Crystal	Symmetry	Case	Theory	Remark	Result
AlNiRuMg(110) surface	F-43m	slab thickness = 16.8 Å	MVS	-	E_vac − EF 4.4 eV
Al6Ni3CoRu2	P3m1	-	r2SCAN+rVV10	-	DOS within ~0.4 eV of EF 0.459 states/eV per atom
Au18Pt2Pd13	P1	near pair	HSE06	doubtful: it includes the strain energy of another functional's geometry	pair binding energy (negative = bound) 0.031 eV
GaIr2CaSi(100) surface	P4/nmm	slab thickness = 8.2 Å	LDA	-	E_vac − EF 4.4 eV
ZnCu2Au	P4/mmm	neutral Au_Cu center, 32-atom supercell, elemental reference states	HSE06	doubtful: it includes the strain energy of another functional's geometry	energy of formation 0.2 eV
ordered W0.6Mo0.4Ge0.4Si1.6	C2/m	-	r2SCAN+D3(BJ)+SOC	-	E_f -0.3 eV/atom
AuPd3Fe2	P4/mmm	-	TASK	-	magnetic moment 1.2 μB/atom
Al5Rh6Mn(010) surface	Cmmm	slab thickness = 6.3 Å	HSE06	-	E_vac − EF 4.7 eV